HfSiO4 in I41/amd, N on O's site
functional: r²SCAN with HSE06 band edges
remark: such peaks were too low in GaN; this method missed its lab check on levels
emission peak if radiative (electron capture at charge 0): 3.50 eV

the reaction Hf(cyclo[CCHCHCHCH])Cp(NH)* → HfCp(NH)* + cyclo[CCHCHCHCH]* on Hf/N-terminated HfN(100)
functional: optB88-vdW//rev-vdW-DF2
remark: the same calculation in rev-vdW-DF2 missed its lab check
activation barrier from the adsorbed reactant: 1.17 eV

TaN in P6̄2m, Ti on the Ta site (Ti_{Ta}), the lowest of the inequivalent sites
functional: optB86b-vdW on r²SCAN geometries
remark: not checked against measurements; may not be converged with the cell's size
solution energy (against bulk Ti and bulk Ta): -1.42 eV

aqueous cleavage of the Si-Sb bond of SiH2(OH)-SbH2 (a cluster model of antimony-doped silicon) by HF with H3O⁺, 3 further explicit waters, etchant at 1 mol/L, its parts already together, associative path
functional: ωB97M-V/SMD//B3LYP-D4
remark: this method missed its lab check
electronic energy of the reactant complex relative to the separated reactants: -36.7 kJ/mol
electronic energy of the first transition state relative to the separated reactants (Si-F forms and H transfer): -5.4 kJ/mol
electronic energy of the intermediate relative to the separated reactants (adduct): -13.0 kJ/mol
electronic energy of the second transition state relative to the separated reactants (Si-Sb breaks and H transfer): 6.9 kJ/mol
electronic energy of the product complex relative to the separated reactants: -124.8 kJ/mol

vacant As site near the interface of Al₂O₃ with As-terminated In₀.₅Ga₀.₅As(001), 9.7 Å into the In0.5Ga0.5As from interface 1, the upper As-terminated (001) face of In0.5Ga0.5As against Al2O3, at a site bonded to 2 Ga + 2 In, Fermi level at the VBM of In0.5Ga0.5As, against grey As
functional: HISS
remark: one site in one model; the defect moves or rebonds away from this site; not converged with the cell's size; not checked against measurements
formation energy (charge -3): 6.68 eV

CdTe, O on the Te site (O_{Te})
functional: DD-RSH-CAM
distance from the O atom to its nearest neighbour, Cd (charge 0): 2.29 Å
displacement of the O atom from the lattice site (charge 0): 0.01 Å
distance from the O atom to its nearest neighbour, Cd (charge -1): 2.24 Å
displacement of the O atom from the lattice site (charge -1): 0.06 Å

SiCl₄(ads) → SiCl₃(ads) + Cl(ads) on WSi₂(112) (tetragonal, Si termination, O precoverage 12.1 nm⁻²), 1.24 nm² cell
functional: RPBE//rev-vdW-DF2
remark: the barrier may be too high, as the path starts above the reactants' lowest state; the surface itself rearranges; the layer rearranges into a higher form than its reference, and a lower one may exist; may include a further rebuilding of the surface; the barrier may be too low, as DFT didn't follow the whole path
energy of the transition state relative to the gas-phase reactant: 2.62 eV

amorphous ternary oxide containing indium and zinc in a mole ratio of 1 to 1, O atom (bonded to 3 In and 1 Zn; 3.00 Å from the defect) at an O vacancy (charge 0; the missing O was bonded to 3 In; nearest metals In at 2.0 Å, In at 2.3 Å, In at 2.6 Å, Zn at 3.2 Å and Zn at 3.3 Å)
functional: HSE06 on r²SCAN geometries
remark: such values missed their lab check; a learned potential made the glass; it may ionize in a larger cell
quadrupole coupling C_Q of ¹⁷O: -2.90 MHz

surface-hydroxylated anatase TiO₂(001) (4.7 OH_t/nm²), surface Ti atom (bonded to 5 O, and to O of the adsorbate; 1.6 Å below the adsorbate-free surface's top heavy atom) beside the adsorbed product of the step OH* + HCOOH → O2CH* + H2O, coverage 0.78 per nm²
functional: r²SCAN ΔSCF on r²SCAN+rVV10 geometries
remark: the real surface's full reconstruction is left out; its calibration, in a metal, may not carry over; the product may have lower forms; less sure for a transition metal in a compound
core-level Ti 2p3/2 binding energy (from the vacuum level of the adsorbate-free surface, calibrated to one measured line): 463.62 eV

4H-SiC in P63mc, S on C's site next to Ti on Si's site, 4H polytype, charge 0, spin 1, on the quasi-cubic site of C and the quasi-cubic site of Si, about C3v symmetry, nucleus: Ti with 4 C at 2.05 to 2.50 Å and 1 S at 2.31 Å, part of the defect and with the most spin
functional: HSE06
net spin on the atom (in its Voronoi cell): 1.242 electrons
net s spin on the atom (in its PAW sphere): 0.010 electrons
net p spin on the atom (in its PAW sphere): 0.010 electrons
net d spin on the atom (in its PAW sphere): 1.110 electrons

Pd2Si in P-62m, Os migration by the interstitial mechanism
functional: RPBE on r²SCAN geometries
remark: not checked against measurements; the whole cell distorts, so it may depend on the cell's size
migration barrier (within the (001) plane): 2.14 eV
migration barrier (in all three dimensions): 2.96 eV
solution energy at the highest saddle (against bulk Os): 3.74 eV
migration barrier as a true interstitial, never resting on a host atom's site: 2.80 eV

freestanding Hf₀.₅Zr₀.₅O₂ membrane with (001) faces and 6 cation layers, derived from the antipolar orthorhombic Pbca polymorph, indexed on a 10.0 × 5.2 × 5.1 Å cell, Hf and Zr in alternate planes, bare, doped with 2 Y for Hf and 1 O vacancy per 53 Å² cell, dopants in the middle layers
functional: r²SCAN+rVV10
remark: not checked against measurements; the k-mesh can miss a band edge
ionisation energy (face with the higher vacuum level): 7.05 eV
ionisation energy (face with the lower vacuum level): 6.55 eV
electron affinity (face with the higher vacuum level): 3.14 eV
electron affinity (face with the lower vacuum level): 2.65 eV
calculated band gap (counting any surface states): 3.91 eV

Y–O bond cleavage in Y(OH)₂(H₂O)-OY(OH)₂(H₂O) (a cluster model of Y₂O₃) by HF in aqueous solution, 3 further explicit waters, etchant at 1 mol/L, a path on which the metal first binds the new group
functional: PBE0-D3(BJ)/SMD//B3LYP-D4
remark: this method missed its lab check; the change with temperature is unreliable; the metal has fewer neighbors than in many solids, so may react far more easily than its film; the metal may hold too few waters; ωB97M-V's barriers on metals are below measured ones; forms with a further bridge, which can be much lower, were left out
log10 of the Eyring rate per bond in s⁻¹ (80 °C, 1 mol/L of etchant): 7.6

single chromium adatom at the B-type step edge, with its triangular microfacet, on gold (111)
functional: transition-state theory on PBEsol with r²SCAN+rVV10's prefactor
remark: the same calculation in r2SCAN+rVV10 missed its lab check on barriers
rate per path of hopping along the step's foot (25 °C): 5.6e+06 s⁻¹
rate per path of hopping along the step's foot (100 °C): 7.6e+07 s⁻¹
rate per path of hopping along the step's foot (250 °C): 1.5e+09 s⁻¹
rate per path of hopping along the step's foot (400 °C): 7.5e+09 s⁻¹

TiN(001)/a-Al₂O₃/TiN(001) stack with 5.2 extra O atoms per nm², Al atom (bonded to 4 O at 1.73 to 1.98 Å; 2.1 Å from the defect's centre; 3.6 Å into the amorphous Al2O3 from the electrode's outer plane) at an O vacancy (2.1 Å into the amorphous Al2O3 from the electrode's outer plane) in a stack
functional: LAK ΔSCF on r²SCAN geometries
remark: atoms' shifts narrowly missed their lab check; one small model of the interface; the stack has a lower, rebuilt form; the oxide's binding energies are probably too high
core-level Al 2p binding energy (from the Fermi level, calibrated to one measured line): 75.30 eV

Al₃Ir in P6₃/mmc, unsupported (112̄0) film with a thickness of 0.43 nm, made, 2 atomic layers
functional: RPBE on rescaled r²SCAN geometries
density of states at the Fermi level: 0.386 states/(eV atom)